clean iridium (111) surface, ordered monolayer of the phosphonic acid C6H2F5O3P (R-PO(OH)2 → RPO3H* + ½ H2, R = pentafluorophenyl), packing density 2.62 molecules/nm², 1 per supercell by optB88-vdW on rev-vdW-DF2 geometries (remark: not checked against measurements; a thicker slab probably binds a little more strongly) → per-molecule reaction energy ΔE_r (from the uncoated surface and gaseous reactant, ΔE_r < 0 favorable) -1.68 eV
clean tungsten (110) surface, ordered monolayer of the carboxylic acid C12H22O2 (R-COOH → RCOO* + ½ H2, R = undec-10-enyl), packing density 4.72 molecules/nm², 1 per supercell by BEEF-vdW on rev-vdW-DF2 geometries (remark: not checked against measurements; a carboxylate has bent over, and binds through its carbon too) → per-molecule reaction energy ΔE_r (from the uncoated surface and gaseous reactant, ΔE_r < 0 favorable) -2.26 eV
clean aluminum (111) surface, ordered monolayer of the thiol C18H38S (R-SH → RS* + ½ H2, R = octadecyl), packing density 3.63 molecules/nm², 1 per supercell by optB88-vdW on rev-vdW-DF2 geometries (remark: not checked against measurements; a thicker slab binds a little more weakly) → per-molecule reaction energy ΔE_r (from the uncoated surface and gaseous reactant, ΔE_r < 0 favorable) -3.33 eV
bare (-111) surface of the monoclinic polymorph of HfO2, ordered monolayer of the carboxylic acid C12H25NO2 (R-COOH → RCOO* + H*, R = 11-aminoundecyl, H* on a surface anion), packing density 4.58 molecules/nm², 2 per supercell by optB88-vdW on rev-vdW-DF2 geometries (remark: not checked against measurements) → per-molecule reaction energy ΔE_r (from the uncoated surface and gaseous reactant, ΔE_r < 0 favorable) -3.54 eV
bare (10-10)-oriented AlN surface, ordered monolayer of the sulfonic acid C6H6O3S (R-SO3H → RSO3* + H*, R = phenyl, H* on a surface anion), packing density 3.24 molecules/nm², 1 per supercell by r2SCAN+rVV10 on rev-vdW-DF2 geometries (remark: not checked against measurements) → per-molecule reaction energy ΔE_r (from the uncoated surface and gaseous reactant, ΔE_r < 0 favorable) -5.50 eV
bare (110)-oriented RuAl surface, ordered monolayer of the phosphonic acid C18H39O3P (R-PO(OH)2 → RPO3H* + ½ H2, R = octadecyl), packing density 3.99 molecules/nm², 1 per supercell by BEEF-vdW on rev-vdW-DF2 geometries (remark: not checked against measurements; r2SCAN+rVV10's magnetism here may be an artefact) → per-molecule reaction energy ΔE_r (from the uncoated surface and gaseous reactant, ΔE_r < 0 favorable) -2.61 eV, WF of the uncoated surface 4.90 eV
clean nickel (111) surface, ordered monolayer of the alcohol C10H5F17O (R-OH → RO* + ½ H2, R = 1H,1H,2H,2H-perfluorodecyl), packing density 3.21 molecules/nm², 1 per supercell by r2SCAN+rVV10 on rev-vdW-DF2 geometries (remark: not checked against measurements) → per-molecule reaction energy ΔE_r (from the uncoated surface and gaseous reactant, ΔE_r < 0 favorable) -1.83 eV, WF of the uncoated surface 5.02 eV
(0001) face of 4H-SiC fully covered with OH, one on each surface Si atom, ordered monolayer of the silanetriol C6H3F5O3Si (O-H* + R-Si(OH)3 → O-Si(OH)2R* + H2O, R = pentafluorophenyl), packing density 3.05 molecules/nm², 1 per supercell by r2SCAN+rVV10 on rev-vdW-DF2 geometries (remark: not checked against measurements; on the hexagonally stacked one of this polytype's two terraces; the silanes aren't cross-linked) → per-molecule reaction energy ΔE_r (from the uncoated surface and gaseous reactant, ΔE_r < 0 favorable) -0.79 eV
clean silver (111) surface, ordered monolayer of the phosphonic acid C11H26NO3P (R-PO(OH)2 → RPO3H* + ½ H2, R = 11-aminoundecyl), packing density 3.97 molecules/nm², 2 per supercell by optB88-vdW on rev-vdW-DF2 geometries (remark: not checked against measurements) → per-molecule reaction energy ΔE_r (from the uncoated surface and gaseous reactant, ΔE_r < 0 favorable) -2.60 eV
clean copper (100) surface, ordered monolayer of the thiol C6H5F9S (R-SH → RS* + ½ H2, R = 1H,1H,2H,2H-perfluorohexyl), packing density 2.63 molecules/nm², 1 per supercell by BEEF-vdW on rev-vdW-DF2 geometries (remark: not checked against measurements; without the metal adatoms that real thiolates bind) → per-molecule reaction energy ΔE_r (from the uncoated surface and gaseous reactant, ΔE_r < 0 favorable) -1.53 eV
bare RuO2(110), ordered monolayer of the phosphonic acid C4H11O3P (R-PO(OH)2 → RPO3H* + H*, R = butyl, H* on a surface anion), 3.4 molecules per nm², 2 per cell by BEEF-vdW on rev-vdW-DF2 geometries (remark: not checked against measurements; r2SCAN+rVV10's magnetism here may be an artefact; a proton has passed between the heads, so the equation gives their average form; without spin, though the layer may be magnetic) → per-molecule reaction energy ΔE_r (from the uncoated surface and gaseous reactant, ΔE_r < 0 favorable) -2.60 eV
bare tetragonal SrTiO3(001), TiO2-ended, ordered monolayer of the phosphonic acid C10H6F17O3P (R-PO(OH)2 → RPO3H* + H*, R = 1H,1H,2H,2H-perfluorodecyl, H* on a surface anion), 2.2 molecules per nm², 2 per cell by BEEF-vdW on rev-vdW-DF2 geometries (remark: not checked against measurements) → per-molecule reaction energy ΔE_r (from the uncoated surface and gaseous reactant, ΔE_r < 0 favorable) -3.29 eV
bare (100)-oriented MgO surface, ordered monolayer of the sulfonic acid C18H38O3S (R-SO3H → RSO3* + H*, R = octadecyl, H* on a surface anion), packing density 4.55 molecules/nm², 2 per supercell by rev-vdW-DF2 (remark: not checked against measurements) → per-molecule reaction energy ΔE_r (from the uncoated surface and gaseous reactant, ΔE_r < 0 favorable) -3.44 eV, areal reaction energy ΔE/A (uncoated surface and gas as reference, ΔE < 0 favorable) -15.6 eV/nm²
bare Co(0001), ordered monolayer of the carboxylic acid C7H5F9O2 (R-COOH → RCOO* + ½ H2, R = 1H,1H,2H,2H-perfluorohexyl), 3.17 molecules per nm², 1 per cell by BEEF-vdW on rev-vdW-DF2 geometries (remark: not checked against measurements) → per-molecule reaction energy ΔE_r (from the uncoated surface and gaseous reactant, ΔE_r < 0 favorable) -1.22 eV, WF of the uncoated surface 5.14 eV
uncoated rutile-phase TiO2(110), ordered monolayer of the phosphonic acid C10H6F17O3P (R-PO(OH)2 → RPO3H* + H*, R = 1H,1H,2H,2H-perfluorodecyl, H* on a surface anion), packing density 2.61 molecules/nm², 1 per supercell by rev-vdW-DF2 (remark: not checked against measurements; sensitive to the slab's thickness) → per-molecule reaction energy ΔE_r (from the uncoated surface and gaseous reactant, ΔE_r < 0 favorable) -3.20 eV, areal reaction energy ΔE/A (uncoated surface and gas as reference, ΔE < 0 favorable) -8.4 eV/nm²
bare CoSi2(111), ending in a Si-Co-Si trilayer, ordered monolayer of the carboxylic acid C9H18O2 (R-COOH → RCOO* + ½ H2, R = octyl), packing density 3.28 molecules/nm², 2 per supercell by BEEF-vdW on rev-vdW-DF2 geometries (remark: not checked against measurements) → per-molecule reaction energy ΔE_r (from the uncoated surface and gaseous reactant, ΔE_r < 0 favorable) -1.29 eV, WF of the uncoated surface 5.37 eV
clean wz-ZnO(10-10) surface, ordered monolayer of the phosphonic acid C12H11O3P (R-PO(OH)2 → RPO3H* + H*, R = biphenyl-4-yl, H* on a surface anion), packing density 2.98 molecules/nm², 1 per supercell by optB88-vdW on rev-vdW-DF2 geometries (remark: not checked against measurements) → per-molecule reaction energy ΔE_r (from the uncoated surface and gaseous reactant, ΔE_r < 0 favorable) -4.16 eV
uncoated rutile-phase SnO2(110), ordered monolayer of the thiol C10H5F17S (R-SH → RS* + H*, R = 1H,1H,2H,2H-perfluorodecyl, H* on a surface anion), packing density 3.11 molecules/nm², 2 per supercell by r2SCAN+rVV10 on rev-vdW-DF2 geometries (remark: not checked against measurements; sensitive to the slab's thickness) → per-molecule reaction energy ΔE_r (from the uncoated surface and gaseous reactant, ΔE_r < 0 favorable) -2.84 eV
unpassivated θ-TaN(0001), Ta-terminated, ordered monolayer of the carboxylic acid C11H5F17O2 (R-COOH → RCOO* + ½ H2, R = 1H,1H,2H,2H-perfluorodecyl), packing density 3.84 molecules/nm², 2 per supercell by r2SCAN+rVV10 on rev-vdW-DF2 geometries (remark: not checked against measurements; the uncoated surface has a lower, rebuilt form; a carboxylate has bent over, and binds through its carbon too) → per-molecule reaction energy ΔE_r (from the uncoated surface and gaseous reactant, ΔE_r < 0 favorable) -4.23 eV
bare Pt(111), ordered monolayer of the carboxylic acid C12H22O2 (R-COOH → RCOO* + ½ H2, R = undec-10-enyl), 3.75 molecules per nm², 1 per cell by r2SCAN+rVV10 on rev-vdW-DF2 geometries (remark: not checked against measurements) → per-molecule reaction energy ΔE_r (from the uncoated surface and gaseous reactant, ΔE_r < 0 favorable) -1.16 eV, WF of the uncoated surface 5.84 eV
clean titanium (0001) surface, ordered monolayer of the phosphonic acid C8H19O3P (R-PO(OH)2 → RPO3H* + ½ H2, R = octyl), packing density 4.49 molecules/nm², 1 per supercell by rev-vdW-DF2 (remark: not checked against measurements; r2SCAN+rVV10's magnetism here may be an artefact; without spin, though the layer may be magnetic) → per-molecule reaction energy ΔE_r (from the uncoated surface and gaseous reactant, ΔE_r < 0 favorable) -4.45 eV, areal reaction energy ΔE/A (uncoated surface and gas as reference, ΔE < 0 favorable) -20.0 eV/nm²
bare WC(0001), ending in W, ordered monolayer of the phosphonic acid C4H11O3P (R-PO(OH)2 → RPO3H* + ½ H2, R = butyl), 4.55 molecules per nm², 1 per cell by rev-vdW-DF2 (remark: not checked against measurements) → per-molecule reaction energy ΔE_r (from the uncoated surface and gaseous reactant, ΔE_r < 0 favorable) -3.18 eV, areal reaction energy ΔE/A (uncoated surface and gas as reference, ΔE < 0 favorable) -14.5 eV/nm², WF of the uncoated surface 5.12 eV
clean rhenium (0001) surface, ordered monolayer of the amine C10H6F17N (R-NH2 → RNH2*, R = 1H,1H,2H,2H-perfluorodecyl), packing density 3.81 molecules/nm², 1 per supercell by rev-vdW-DF2 (remark: not checked against measurements) → per-molecule reaction energy ΔE_r (from the uncoated surface and gaseous reactant, ΔE_r < 0 favorable) -1.69 eV, areal reaction energy ΔE/A (uncoated surface and gas as reference, ΔE < 0 favorable) -6.4 eV/nm², WF of the uncoated surface 5.28 eV
clean ruthenium (0001) surface, ordered monolayer of the carboxylic acid C12H25NO2 (R-COOH → RCOO* + ½ H2, R = 11-aminoundecyl), packing density 4.54 molecules/nm², 2 per supercell by optB88-vdW on rev-vdW-DF2 geometries (remark: not checked against measurements) → per-molecule reaction energy ΔE_r (from the uncoated surface and gaseous reactant, ΔE_r < 0 favorable) -2.74 eV
clean tantalum (110) surface, ordered monolayer of the alkyne C6H10 (R-C≡CH → RCC* + ½ H2, R = butyl), packing density 5.21 molecules/nm², 2 per supercell by rev-vdW-DF2 (remark: not checked against measurements) → per-molecule reaction energy ΔE_r (from the uncoated surface and gaseous reactant, ΔE_r < 0 favorable) -4.02 eV, areal reaction energy ΔE/A (uncoated surface and gas as reference, ΔE < 0 favorable) -21.0 eV/nm², WF of the uncoated surface 5.00 eV
bare (10-10)-oriented GaN surface, ordered monolayer of the thiol C10H5F17S (R-SH → RS* + H*, R = 1H,1H,2H,2H-perfluorodecyl, H* on a surface anion), packing density 3.04 molecules/nm², 1 per supercell by optB88-vdW on rev-vdW-DF2 geometries (remark: not checked against measurements) → per-molecule reaction energy ΔE_r (from the uncoated surface and gaseous reactant, ΔE_r < 0 favorable) -3.94 eV
bare (100)-oriented TiC surface, ordered monolayer of the thiol C10H5F17S (R-SH → RS* + ½ H2, R = 1H,1H,2H,2H-perfluorodecyl), packing density 3.57 molecules/nm², 2 per supercell by optB88-vdW on rev-vdW-DF2 geometries (remark: not checked against measurements) → per-molecule reaction energy ΔE_r (from the uncoated surface and gaseous reactant, ΔE_r < 0 favorable) -1.87 eV
(111)-oriented germanium passivated with one hydrogen atom on each topmost atom, ordered monolayer of the alkyne C14H26 (Ge-H* + R-C≡CH → Ge-CH=CHR*, R = dodecyl), packing density 4.81 molecules/nm², 2 per supercell by rev-vdW-DF2 (remark: not checked against measurements) → per-molecule reaction energy ΔE_r (from the uncoated surface and gaseous reactant, ΔE_r < 0 favorable) -2.92 eV, areal reaction energy ΔE/A (uncoated surface and gas as reference, ΔE < 0 favorable) -14.0 eV/nm²
bare NiAl(110), ordered monolayer of the phosphonic acid C10H6F17O3P (R-PO(OH)2 → RPO3H* + ½ H2, R = 1H,1H,2H,2H-perfluorodecyl), 2.47 molecules per nm², 2 per cell by optB88-vdW on rev-vdW-DF2 geometries (remark: not checked against measurements) → per-molecule reaction energy ΔE_r (from the uncoated surface and gaseous reactant, ΔE_r < 0 favorable) -3.46 eV
uncoated rutile-phase GeO2(110), ordered monolayer of the phosphonic acid C8H19O3P (R-PO(OH)2 → RPO3H* + H*, R = octyl, H* on a surface anion), packing density 4.2 molecules/nm², 3 per supercell by rev-vdW-DF2 (remark: not checked against measurements; sensitive to the slab's thickness; not every molecule is bonded to the surface; a proton has passed between the heads, so the equation gives their average form) → per-molecule reaction energy ΔE_r (from the uncoated surface and gaseous reactant, ΔE_r < 0 favorable) -2.95 eV, areal reaction energy ΔE/A (uncoated surface and gas as reference, ΔE < 0 favorable) -12.4 eV/nm²
bare Au(111), ordered monolayer of the alcohol C4H10O (R-OH → RO* + ½ H2, R = butyl), 4.58 molecules per nm², 1 per cell by optB88-vdW on rev-vdW-DF2 geometries (remark: not checked against measurements; without the herringbone reconstruction) → per-molecule reaction energy ΔE_r (from the uncoated surface and gaseous reactant, ΔE_r < 0 favorable) 0.39 eV
clean rhodium (111) surface, ordered monolayer of the phosphonic acid C11H25O3P (R-PO(OH)2 → RPO3H* + ½ H2, R = undecyl), packing density 4.6 molecules/nm², 2 per supercell by rev-vdW-DF2 (remark: not checked against measurements) → per-molecule reaction energy ΔE_r (from the uncoated surface and gaseous reactant, ΔE_r < 0 favorable) -2.33 eV, areal reaction energy ΔE/A (uncoated surface and gas as reference, ΔE < 0 favorable) -10.7 eV/nm², WF of the uncoated surface 5.46 eV